- Pca2₁ HfO2 with 3.12% Mg on cation sites, compensated by vacancies on 1.56% of O sites, (001) film, in-plane biaxial strain 0%, a single quasi-random Hf31MgO63 configuration: r2SCAN+rVV10 (remark: not checked against measurements) a lattice parameter 5.223 angstrom, b 5.015 angstrom, cell parameter c 5.055 angstrom
- ordered Ga0.125Al0.875N in Cm, monoclinic, Ta substituting for Al (Ta_Al), ordered compound, not a random alloy, Wyckoff site 4b, 4 × N at d_avg = 1.89 Å: r²SCAN (remark: this charge state isn't settled) r_min(Ta–N), charge state q = -1 1.95 angstrom, off-center displacement of Ta (charge state -1) 0.33 angstrom
- gaseous CH3OC(CF3)2: ωB97M-V//ωB97X-D3(BJ) (remark: not checked against measurements) adiabatic electron affinity 2.21 eV
- indium gallium oxide (amorphous, 3 In per 1 Ga), O atom (bonded to 4 In; 3.47 Å from the defect) at an O vacancy (charge +2; the missing O was bonded to 2 In and 1 Ga; nearest metals In at 2.4 Å, In at 2.5 Å, Ga at 3.0 Å, In at 3.2 Å and Ga at 3.4 Å): LAK on r2SCAN geometries (remark: such values missed their lab check; a learned potential made the glass) ¹⁷O quadrupole coupling C_Q (eQV_zz/h) 3.53 MHz
- the reaction CH3CH2CH3* → CH3CH2CH2* + H* on Mo(321): harmonic transition-state theory on r2SCAN+rVV10//rev-vdW-DF2 (remark: the same calculation in rev-vdW-DF2 missed its lab check on barriers) log10 of the forward rate constant in s⁻¹ at 200 °C 8.7, log10 of the forward rate constant in s⁻¹ at 300 °C 9.4, log10 of the forward rate constant in s⁻¹ at 400 °C 9.9, lg(k_rev/s⁻¹) at 300 °C, site-normalised, unit coverages -0.2, log10 of the reactive sticking probability at 300 °C -0.8
- indium gallium oxide (amorphous, 1 In per 2 Ga), O atom (bonded to 1 In and 2 Ga; 2.84 Å from the defect) at an O vacancy holding two H (charge 0; as two H on metals; the missing O was bonded to 4 Ga; nearest metals Ga at 1.6 Å, Ga at 2.1 Å, Ga at 2.3 Å, Ga at 2.3 Å and Ga at 3.2 Å): LAK on r2SCAN geometries (remark: such values missed their lab check; a learned potential made the glass) ¹⁷O quadrupole coupling C_Q (eQV_zz/h) 5.04 MHz
- an isolated pair of neutral Y and Hg atoms, lowest electronic state found, the interaction energy over the bare nuclei's repulsion: scalar-relativistic r2SCAN (remark: not checked against measurements) screening function at an interatomic distance of 2.4 Å 4.61e-05, screening function at an interatomic distance of 2.6 Å 1.03e-05, screening function at an interatomic distance of 2.8 Å -1.03e-05, screening function at an interatomic distance of 3 Å -1.94e-05
- indium zinc oxide (amorphous, 1 In per 1 Zn), In atom (bonded to 5 O and 1 H; to 6 O without the defect; 2.03 Å from the defect) at an O vacancy holding one H (charge -1; as H on metal; the missing O was bonded to 2 In and 1 Zn; nearest metals In at 1.9 Å, Zn at 2.1 Å, In at 2.2 Å, In at 3.2 Å and Zn at 3.6 Å): HSE06 on r2SCAN geometries (remark: such values missed their lab check, which had only other elements; a learned potential made the glass; the structure isn't a minimum in HSE06; it may ionize in a larger cell; metals trap two of the electrons, and in HSE06 such forms are almost never as stable as charge +1) QCC C_Q for In-115 167 MHz
- a single Cu adatom on Si(111), with one Cl on each top Si atom: rev-vdW-DF2 (remark: the same calculation in r2SCAN+rVV10 missed its lab check on barriers) adatom migration barrier for hopping in the most favourable direction 0.108 eV
- InGaZnO4 (amorphous), Zn atom (bonded to 4 O; 3.16 Å from the defect) at interstitial H (charge -1; as a hydroxyl; nearest metals Zn at 2.4 Å, Ga at 2.5 Å, Ga at 2.5 Å, In at 2.7 Å and Zn at 3.2 Å): LAK on r2SCAN geometries (remark: such values missed their lab check; a learned potential made the glass; metals trap two of the electrons, and in HSE06 such forms are almost never as stable as charge +1; includes a lasting rearrangement of the glass) C_Q(⁶⁷Zn) -33.2 MHz
- the gas-phase dissociative ionization e⁻ + SeCl(OEt) → Se(OEt) + Cl⁺ + 2 e⁻: CCSD(T)//ωB97X-D3(BJ) (remark: not checked against measurements) thermochemical threshold at 0 K 15.53 eV
- gas-phase dissociative electron attachment e⁻ + Al(nPr)Cl2 → AlCl2⁻ + nPr: ωB97M-V//ωB97X-D3(BJ) (remark: not checked against measurements) thermochemical threshold at 0 K 1.03 eV
- amorphous In-Ga-Zn oxide (In:Ga:Zn = 1:1:2), Ga atom (bonded to 4 O; 3.59 Å from the defect) at an O vacancy holding one H (charge -1; as H on metal; the missing O was bonded to 1 In and 2 Zn; nearest metals Zn at 1.9 Å, Zn at 2.3 Å, Zn at 2.9 Å, In at 2.9 Å and Zn at 3.3 Å): LAK on r2SCAN geometries (remark: such values missed their lab check; a learned potential made the glass; it may ionize in a larger cell; metals trap two of the electrons, and in HSE06 such forms are almost never as stable as charge +1; includes a lasting rearrangement of the glass) ⁷¹Ga quadrupole coupling C_Q (eQV_zz/h) -12.1 MHz
- amorphous phase of MgSiO3, one H2 molecule, deepest energy well in a single cell, centered 2.22 Å from the closest atom of the undisturbed matrix, with a closest contact of 2.21 Å between H and Mg: r2SCAN on r2SCAN+rVV10 geometries (remark: not checked against measurements; a learned potential made the glass) ΔE_sol (free gas → dissolved state, negative if exothermic) -0.03 eV
- gas-phase dissociative ionization e⁻ + HMe-amd → Me-amd + H⁺ + 2 e⁻, parent molecule: N,N'-dimethylacetamidine: B2GP-PLYP-D3(BJ)//ωB97X-D3(BJ) (remark: this method's mean absolute error is over its lab check's limit) thermochemical threshold at 0 K 17.64 eV
- gas-phase reaction [TaI5]2 → 2 TaI5: a collision-limit estimate on PBE0-D3(BJ) (remark: not checked against measurements; at the collision or kT/h limit) log10 k∞ (s⁻¹), upper bound, 300 °C 13.1
- α-quartz silicon dioxide, Ag substituting for Si (Ag_Si), most stable configuration of each charge state: HSE06 (remark: the supercell may bias an open shell's anisotropy; not checked against measurements) lowest eigenvalue of the elastic dipole tensor in charge state 0 (positive for lattice expansion) -1.1 eV, intermediate eigenvalue of the elastic dipole tensor in charge state 0 (positive for lattice expansion) 0.6 eV, elastic dipole tensor, max. principal value (q = 0, > 0 for expansion) 8.5 eV
- initially clean Cu(100) with 3.9 Cl atoms added per nm², recoil ejection of Cl from the surface, outward normal impulse on an outermost chlorine atom bound to the surface via 4 copper neighbors, recoil energy 3.758 eV, one trajectory in a 1.01 nm² simulation cell at 0 K: r2SCAN molecular dynamics (remark: the fragment may still share charge with the slab where its flight was stopped) Cl rise (t = 13.26 fs) 0.58 angstrom, Cl rise (t = 24.61 fs) 1.03 angstrom, Cl rise (t = 40.57 fs) 1.56 angstrom, Cl rise (t = 60.02 fs) 2.09 angstrom, Cl rise (t = 79.22 fs) 2.53 angstrom
- SiO2/Si0.5Ge0.5(001) interface with the Si0.5Ge0.5 strained to Si, Si dangling bond (backed by two Si and one Ge, a model of the Pb1 centre) near the interface, 1.0 Å into the Si0.5Ge0.5 from interface 1, total charge +1, reaction: Si-H + H in a bond of the channel → bare Si + H2: r2SCAN + transition-state theory with a kT/h prefactor (remark: one path at one site in one model; the reactants have a lower arrangement; the same calculation in HSE06 missed its lab check) log10 of the zero-point-energy-corrected forward reaction frequency in Hz (s⁻¹) at 125 °C 5.2, log10 of the zero-point-energy-corrected forward reaction frequency in Hz (s⁻¹) at 400 °C 8.6
- S on the Al site at the Σ11 (113)[1-10] symmetric tilt grain boundary in L1_2 Al3Sc, substitutional at an Al site 2.5 Å from the GB plane, one solute per 1.11 nm²: r²SCAN (remark: not checked against measurements) solute binding energy relative to a substitutional site in bulk Al3Sc, negative if bound -0.45 eV
- tungsten semicarbide in P-31m, trigonal, Cu diffusion by exchange with a vacancy, W-site species + V_W pair, chemical-potential range cut off by elemental precipitation or spontaneous vacancies, stability against other compounds not imposed: optB86b-vdW on r2SCAN geometries (remark: the same calculation in r2SCAN missed its lab check; diffusion in real samples may be far faster) diffusion activation energy at the equilibrium vacancy concentration under W-rich conditions 4.29 eV, diffusion activation energy at the equilibrium vacancy concentration under C-rich conditions 4.21 eV
- platinum dialuminide in Fm-3m, cubic, exchange of a host Al atom with a neighboring Al vacancy, d = 2.95 Å, Δ(x, y, z) = (0, 0, 0.5) in fractional coordinates: RPBE + a wind-force scattering model (remark: the same calculation in r2SCAN missed its lab check; its sign is often wrong in transition metals) wind effective valence times resistivity, K, with the current parallel to the atomic jump (negative sign for a wind force along the electron flow) -40 μΩ cm
- one Cs atom on a free-standing trigonal-prismatic (1H) MoS2 monolayer lacking one S atom in the upper face and the S atom directly beneath it, initial adsorption site, periodic layer of 79 atoms per supercell: HSE06+rVV10 on r2SCAN+rVV10 geometries ε_HOMO relative to E_vac on the atom's side -4.79 eV, energy of the lowest unoccupied state referenced to the atom-side vacuum level -3.59 eV
- ferroelectric orthorhombic hafnium dioxide, F substituting for O (F_O), substitutional site 4a, first coordination shell 3 × Hf and 1 × O, average site-to-neighbour distance 2.21 Å: r2SCAN with HSE06 band edges (remark: this method missed its lab check) highest stable charge state 1 e, lower end of the stable charge-state range -1 e
- the reaction CH3CNCH3* → CH3NCCH2* + H* on Ru/Si-terminated CsCl-type RuSi(110): RPBE//rev-vdW-DF2 (remark: not checked against measurements) reaction energy relative to isolated adsorbed species, without coadsorbate interactions 0.92 eV
- hydroxyl-terminated α-Al2O3(0001) at a bridging OH coverage of 15.3 nm⁻², C atom (in a molecule with no bond to the surface; bonded to 2 H, O and C) of intact adsorbed EtOH, coverage 0.73 × 10¹⁴ cm⁻²: PBEsol ΔSCF on r2SCAN+rVV10 geometries (remark: not checked against measurements) core-level C 1s binding-energy shift (relative to C bonded to 2 H, O and C in gaseous EtOH) -1.16 eV
- bare Ru(0001), reaction Hf(NMe2)4 → Hf(NMe2)3* + NMe2* (Hf(NMe2)4 = tetrakis(dimethylamido)hafnium) at a full inhibitor layer of butylphosphonic acid (bound by BuPO3H2 → PC4H10O3* + ½ H2; 5.7 per nm²), 1.57 nm² cell: r2SCAN+rVV10 (remark: not checked against measurements; a structure isn't fully relaxed; a surface atom is drawn up, over an unknown barrier; from a constrained structure, not a true saddle; the reference layer relaxed to a lower form) transition-state energy relative to the separated reactants 5.99 eV, activation barrier relative to the adsorbed state 6.66 eV, increase in TS energy caused by the inhibitor, relative to the uninhibited surface, each at its best site 9.19 eV
- indium zinc oxide (amorphous, 2 In per 1 Zn), O atom (bonded to 2 In and 2 Zn; 1.87 Å from the defect) at an O vacancy (charge +2; the missing O was bonded to 1 In and 3 Zn; nearest metals Zn at 2.0 Å, Zn at 2.0 Å, Zn at 2.3 Å, In at 2.7 Å and In at 3.3 Å): r²SCAN (remark: such values missed their lab check; a learned potential made the glass) ¹⁷O quadrupole coupling C_Q (eQV_zz/h) 2.27 MHz, asymmetry ηQ of the quadrupole coupling tensor 0.52
- aqueous cleavage of the Si-N bond of Si(SiH3)(NH2)2-NHSiH3 (a cluster model of silicon-rich nitride) by F⁻, microsolvated by 3 extra waters, 1 mol/L etchant, associative route: DLPNO-CCSD(T)/CBS//B3LYP-D4 plus ωB97M-V/SMD solvation (remark: this method missed its lab check) ΔG(separated reactants → reactant complex) at 25 °C 28.1 kJ/mol, first transition-state free energy referenced to the reactants at infinite separation (silicon–fluorine bond formation, 25 °C) 67.4 kJ/mol, relative free energy ΔG of the adduct IM1 at 25 °C (separated reactants taken as zero) 39.0 kJ/mol, ΔG of the second intermediate vs. separated reactants (adduct, 25 °C) 73.3 kJ/mol, Gibbs energy ΔG of the post-reactive complex relative to the reactants at infinite separation (25 °C) 18.7 kJ/mol
- gas-phase dissociative ionization e⁻ + MoMeF → MoF⁺ + CH3 + 2 e⁻: ωB97M-V//ωB97X-D3(BJ) (remark: not checked against measurements) thermochemical threshold at 0 K 10.30 eV
- reaction 2 PtCl2(CO)2(g) + 2 SiH2I2(g) → Pt2Si(s) + SiCl4(g) + 4 CO(g) + 2 H2(g) + 2 I2(g): RPBE//rev-vdW-DF2 (remark: this method missed its lab check, putting depositions too far uphill) electronic energy change of the reaction, ΔE 0.20 eV, ΔG_rxn (200 °C, each gas at 1 bar) -2.86 eV, ΔG_rxn (300 °C, each gas at 1 bar) -3.44 eV, ΔG_rxn (400 °C, each gas at 1 bar) -4.00 eV
- SiHCl2 adsorbed on Co/Si-terminated CoSi2(110): optB88-vdW//rev-vdW-DF2 (remark: the same calculation in rev-vdW-DF2 missed its lab check) formation energy (gas-phase references: HCl, SiH4, H2) -2.64 eV